DFT results

Crystal & Symmetry & System & Method & Remark & Result \\
\hline
AsK$_2$O$_6$Ta & Fm$\bar{3}$m & - & GGA-PBE & - & shear modulus (Hill average) 129.0 GPa; Young's modulus (Hill average) 310.1 GPa \\
ordered Zr$_{0.5}$Ti$_{0.5}$PCl & Pm & freestanding sheet, 2 layers thick & rVV10 & doubtful & electron affinity 5.2 eV \\